HSE06+D3 gives TlIn₂GaO₄(OH)₄ (space group P2₁) a magnetic moment per atom of 0.00 μB/atom.